According to r²SCAN, cubic Laves phase Zn$_2$Mg has a mean energy of a set of vacancies of 0.58 eV.